Calculations on ordered Ba₀.₅Sr₀.₅Nb₂N₄ in P-31m, #162 with r2SCAN yield a density ρ of 4.94 g cm⁻³, an energy above the lowest-energy combination of other phases of -50 meV per atom and a cohesive energy per atom of 6.08 eV atom⁻¹. With r2SCAN, we obtain for a neutral vacant N site in MgTa₂N₄ in Cmcm, #63 (N-rich) an E_form of 1.67 eV. With r2SCAN, we obtain for Cr in dilute solid solution in Zr₂GaC in P6₃/mmc, #194 an enthalpy of solution of Cr of 1.23 eV, a ΔH_sol(Cr) at saturation of 1.23 eV and a V(cell with one Cr solute) − V(pristine cell) of -9.1 Å³. With r2SCAN, we obtain for YCoGa in Pnma, #62 a bulk modulus of 80 GPa. With r2SCAN+rVV10, we obtain for Al4(P2S6)3 in C2 a formation energy from the elements of -0.63 eV atom⁻¹. With HSE06, we obtain for Sr₆NbO₈ in Fm-3m, #225 a calculated energy band gap of 1.30 eV. Calculations on a neutral vacant Zn site in ilmenite-type zinc metastannate in R-3, #148 with r2SCAN yield a ΔM_tot per vacancy of 2 μB. Calculations on barytocalcite Ba₀.₅Ca₀.₅CO₃ with the study of doping limits (r2SCAN, against HSE06's band edges) yield an n-type Fermi-level pinning position below the conduction band edge of 2.14 eV. Calculations on a neutral vacant Br site in Ag₂AuBr₆ in P2₁/c, #14 (Br-rich) with r2SCAN+rVV10 yield an E_form of 0.77 eV. Calculations on interstitial Cu in ordered Hg₀.₄Cd₀.₄Zn₀.₂Se in I-4m2, #119 with the study of a defect (r2SCAN+rVV10, against HSE06's band edges) yield a defect formation energy (DFE) with EF at the center of the band gap, under defect-favoring growth conditions of 0.44 eV and an energy to form the interstitial from its elemental reservoir at a mid-gap Fermi level of 0.44 eV. With r2SCANh, we obtain for Pb₈Zr₄Ti₃SiO₂₄ in I4mm, #107 a calculated energy band gap of 3.30 eV. With r2SCAN, we obtain for Ti2TaTl in P4/mmm a mean atomic volume of 18.6 Å^3/atom. With PBEsol, we obtain for HfZr₄N₆ in Cmcm, #63 a shear modulus of elasticity of 110 GPa and an elastic modulus of 287 GPa. With r2SCAN, we obtain for Rh6CuAl5 in Cmmm a density ρ of 8.63 g cm⁻³, an energy above the lowest-energy combination of other phases of -13 meV per atom, a cohesive energy per atom of 5.55 eV atom⁻¹ and a total density of states (TDOS) at EF of 0.24 per eV per atom. With r2SCANh, we obtain for Ca₈Zn₇SnO₁₆ in P1, #1 (no spin) a density ρ of 4.89 g cm⁻³. Calculations on Au₈Sc₇VS₁₆ in C2/m, #12 with r2SCANh yield a formation energy from the elements of -1.37 eV atom⁻¹. With r2SCAN, we obtain for Ti₃Mn₂Rh in P-3m1, #164 a shear modulus of elasticity of 78 GPa and an elastic modulus of 202 GPa. With r2SCAN, we obtain for the (10-10) surface of Ta3S4 in P63/m a r²SCAN ΔE_ads(H) of -1.32 eV. With r2SCAN+rVV10, we obtain for SiTeS in I2₁2₁2₁, #24 a density ρ of 3.74 g cm⁻³, an energy above the lowest-energy combination of other phases of 47 meV per atom and a cohesive energy per atom of 3.82 eV atom⁻¹. Calculations on a (100)-oriented Pt₂Bi₃Sb surface in P2₁, #4 with RPBE yield a H adsorption energy (RPBE) of 0.14 eV. With r2SCAN, we obtain for the (010) surface plane of Mg₇Si₈O₂₂(O₂) in C2/m, #12 (remark: perhaps lowered by a distortion) an E_surf of 1.10 J/m^2. With r2SCAN+rVV10, we obtain for LaAg(CO₃)₂ in Pmc2₁, #26 a density ρ of 5.00 g cm⁻³, an energy above the lowest-energy combination of other phases of 0 meV per atom and a cohesive energy per atom of 5.98 eV atom⁻¹. With PBEsol, we obtain for V₂InC in P6₃/mmc, #194 a density ρ of 7.32 g cm⁻³, an energy above the lowest-energy combination of other phases of -25 meV per atom and a total density of states (TDOS) at EF of 0.60 per eV per atom. With r2SCAN, we obtain for interstitial C in RbAg₃Al₂ in Cmcm, #63 a binding energy (BE) of one additional C atom of -2.67 eV, a partial atomic volume of a single added C atom of 23.7 Å³ and a change in total magnetic moment of the cell on adding one C atom of 0.00 μB.